DFT results

La3YO6 (R-3, no. 148), wavelength: 850, thickness: 1000, diameter: 20, bias: 1, gap: HSE06, bands: hse06 by a photodiode's simulation (drift-diffusion, with HSE06's gap and carriers and r²SCAN's spectrum) → photodiode quantum efficiency (QE) at 850 nm 0.00 %, bandwidth-efficiency product 0.00 GHz